First-principles data

Task: estimate the r2SCAN meta-GGA result for CuMnVO4 (Cmcm) (remark: with a line 98% as strong at 785 cm⁻¹).
Answer: wavenumber of the strongest IR band 674 cm⁻¹